Calculations on Zr substituting for Ti in tetragonal SrTiO3 (space group I4/mcm) (1 in 8) with GGA-PBEsol yield an energy of substitution of -0.33 eV. Calculations on F substituting for O (3-fold site) in MgZnGe2O6 (space group R3) (1 in 24) with r²SCAN yield an energy of substitution of 1.61 eV. With GGA-PBE, we obtain for a Sb_{Si} center (site 1 of 2) in GeSi₃O₈ (space group Cmmm, no. 65) (site fraction 1/6) (remark: doubtful: it includes the strain energy of another functional's geometry) an energy of substitution of 7.35 eV. Calculations on an In_{Sn} center in SnGeN₂ (space group Ima2, no. 46) (site fraction 1/8) with GGA-PBEsol yield an energy of substitution of 0.64 eV. Calculations on an As_{Se} center (site 1 of 2) in Pt₂SSe₂Te (space group Pm, no. 6) (site fraction 1/8) with PBE+D3(BJ) yield an energy of substitution of 0.24 eV. With GGA-PBEsol, we obtain for an In_{Ge} center in WMoGeSi₃ (space group P4mm, no. 99) (site fraction 1/4) an energy of substitution of 1.53 eV. Calculations on an In_{Hf} center in HfSnO₄ (space group P4̄2₁m, no. 113) (site fraction 1/4) with r²SCAN yield an energy of substitution of 7.91 eV. With PBE+D3(BJ), we obtain for an As_{S} center in NbWSSe₃ (space group P3m1, no. 156) (site fraction 1/4) an energy of substitution of 1.86 eV. Calculations on an Y_{Ca} center in CaSi₂ (space group C2/m, no. 12) (site fraction 1/12) with PET-OMat-S (machine-learned potential) yield an energy of substitution of -0.31 eV. With SevenNet-l3i5 (machine-learned potential), we obtain for a Sb_{S} center (next to 3 W) in WTaS₄ (space group P6̄m2, no. 187) (site fraction 1/16) (remark: doubtful: it includes the strain energy of another functional's geometry) an energy of substitution of 1.78 eV. With GGA-PBE, we obtain for an O_{N} center (next to 1 Al and 3 In) in InAl₂N₃ (space group P6₃mc, no. 186) (site fraction 1/18) (remark: doubtful: it includes the strain energy of another functional's geometry) an energy of substitution of -1.81 eV. With GGA-PBE, we obtain for an In_{Sn} center in a sheet of ZrSn₂S₆ (site fraction 1/6) an energy of substitution of 0.68 eV. Calculations on a W_{Zr} center in Zr₂CSe (space group R3̄m, no. 166) (site fraction 1/14) with GGA-PBEsol yield an energy of substitution of 2.59 eV. With r²SCAN, we obtain for Sc substituting for Zr in tetragonal ZrOS (space group P4/nmm) (1 in 8) an energy of substitution of 1.15 eV. Calculations on a Pd_{Pt} center in PtAsCu₆ (space group Fm3̄m, no. 225) (site fraction 1/4) with GGA-PBE yield an energy of substitution of 0.21 eV. With rSCAN, we obtain for a Ga_{Si} center (next to 1 Si and 3 Sn) in SiSn (space group P3m1, no. 156) (site fraction 1/12) (remark: doubtful: it includes the strain energy of another functional's geometry) an energy of substitution of -0.25 eV. With r²SCAN, we obtain for Hf substituting for Zr (site 1 of 2) in Zr4WC5 (space group R-3m) (1 in 16) (remark: doubtful: it includes the strain energy of another functional's geometry) an energy of substitution of -0.12 eV. Calculations on a Ca_{Sr} center in CsCl-type SrCd (site fraction 1/16) with GGA-PBEsol yield an energy of substitution of -0.01 eV. Calculations on a C_{N} center (site 7 of 8) in Ge₃Si₃N₈ (space group Pm, no. 6) (site fraction 1/16) with GGA-PBE yield an energy of substitution of 2.93 eV. With GGA-PBEsol, we obtain for a Te_{I} center in Cs₃RbBr₂I₂ (space group R3̄m, no. 166) (site fraction 1/8) an energy of substitution of 2.85 eV. Calculations on an In_{Pb} center in Li₃Pb (space group Fm3̄m, no. 225) (site fraction 1/8) with GGA-PBE (remark: doubtful: it includes the strain energy of another functional's geometry) yield an energy of substitution of 0.27 eV. With r²SCAN, we obtain for a Ge_{Sb} center in ullmannite-type PdSbS (site fraction 1/8) an energy of substitution of 0.15 eV. With GGA-PBE, we obtain for P substituting for C (site 5 of 5) in SnSi4C5 (space group R3m) (1 in 15) an energy of substitution of 1.68 eV. With GGA-PBE, we obtain for B substituting for C (next to 2 Hf and 4 Ta) in HfTa3C4 (space group Pm-3m) (1 in 16) an energy of substitution of 0.29 eV. With r²SCAN, we obtain for a B_{C} center in Si₇C (space group P1̄, no. 2) (site fraction 1/4) an energy of substitution of -0.67 eV. Calculations on Mo substituting for Ta (site 2 of 2) in ZrTa4C5 (space group C2/m) (1 in 12) with SevenNet-l3i5 (machine-learned potential) yield an energy of substitution of 1.33 eV. Calculations on a C_{P} center (next to 3 Ba and 6 Li) in LiBaP (space group P31m, no. 157) (site fraction 1/9) with GGA-PBEsol yield an energy of substitution of 5.22 eV. Calculations on a Sn_{Sb} center in FeSb₃ skutterudite (site fraction 1/24) with MACE-MPA-0 (machine-learned potential) yield an energy of substitution of 0.27 eV. Calculations on a Te_{Cl} center in Na₃OCl (space group Pm3̄m, no. 221) (site fraction 1/8) with r²SCAN yield an energy of substitution of 2.95 eV. Calculations on Ni substituting for Li in Li6CoCl8 (space group I4/mmm) (1 in 12) with PET-OMat-S (machine-learned potential) yield an energy of substitution of 3.51 eV. With GGA-PBE, we obtain for a Bi_{Ti} center (site 2 of 2) in TiO₂ (space group Cmmm, no. 65) (+3% biaxial strain in the (110) plane, 1/8 doping) (remark: doubtful: it includes the strain energy of another functional's geometry) an energy of substitution of 7.31 eV. With MACE-MPA-0 (machine-learned potential), we obtain for Al substituting for Si (next to 2 C) in Si4CGe3 (space group Amm2) (1 in 16) an energy of substitution of -0.66 eV.